Crystal	Space group	System	Functional	Remark	Result
cubic NaBa4Sb3O12	No. 229	potassium on the barium site	r2SCAN with HSE06 band edges	further charges may be stable	acceptor ionization energy (0/−) 0.70 eV; (0/−) charge transition level below the CBM 2.88 eV
TlPrTe2	R-3m	(0001) surface, ending in half a plane of Tl over Te, from the bulk band edges	HSE	4f levels left out	EA 2.71 eV
rhombohedral ScWN3	No. 161	hydrogen in an interstitial position, in the growth that favours it most	r2SCAN with HSE06 band edges	-	formation energy at the VBM for charge state +1 -1.15 eV; formation energy at the VBM for charge state 0 1.28 eV; formation energy at the VBM for charge state -1 4.20 eV
Rh4Zn2AlSn	P4/mmm	(001) surface, ending in half a plane of ZnSn over 2 Rh	r²SCAN	-	vacuum work function 4.40 eV
tetragonal BaCaIr2Si2	No. 99	-	r2SCAN+rVV10	-	E_form -0.82 eV atom⁻¹
(100) orthorhombic La3GaOS5 surface	No. 62	terminated by S over Ga, from the bulk band edges	HSE	-	VBM depth below vacuum 6.55 eV
(100) orthorhombic CoAl3 surface	No. 62	terminated by Al over Co	r²SCAN	-	vacuum work function 4.33 eV
CsNiCl3-type cesium cadmium bromide	-	oxygen on the bromine site	r2SCAN+rVV10 with HSE06 band edges	-	FWHM at room temperature of the luminescence from electron capture by a centre of charge 0 0.65 eV
cubic HgCd3Se4	No. 215	hydrogen in an interstitial position	r2SCAN+rVV10 with HSE06 band edges	-	(+/0) charge transition level above the VBM 1.06 eV; donor ionization energy (+/0) 0.01 eV
monoclinic Mg5ZnO6	No. 12	native zinc interstitial	r2SCAN with HSE06 band edges	further charges may be stable	(2+/+) charge transition level above the VBM 3.88 eV; (2+/+) charge transition level below the CBM 1.62 eV; (+/0) charge transition level above the VBM 4.55 eV; donor ionization energy (+/0) 0.95 eV
CsI	-	I migration by the vacancy mechanism, CsCl-type, charge +1	RPA+ on HSE06's orbitals	not checked against measurements	migration barrier for the shortest hop (4.62 Å) 0.33 eV
(100) monoclinic La2C2Cl surface	No. 15	terminated by a half layer of Cl over La	r²SCAN	-	direction-averaged surface stress (tensile positive) 0.1 N/m
(1-11) triclinic MnSnF4 surface	No. 2	terminated by F over F and F	r2SCAN+U	-	outward relaxation of surface F atoms relative to the slab center 0.14 Å
4H-silicon carbide	-	gallium on the silicon site paired with beryllium on the silicon site	HSE	Be_Si–Ga_Si(+1) may not be converged; at or just beyond a band edge in HSE06	(+/0) charge transition level above the VBM -0.08 eV; donor ionization energy (+/0) 3.22 eV
(10-11) hexagonal TmCo4B surface	No. 191	terminated by a half layer of Tm over Co	r²SCAN	-	vacuum work function 3.91 eV
monoclinic Mg2Ge3O8	No. 12	germanium-on-magnesium antisite	DD-RSH-CAM	further charges may be stable	(2+/0) charge transition level above the VBM 4.92 eV; (2+/0) charge transition level below the CBM 2.29 eV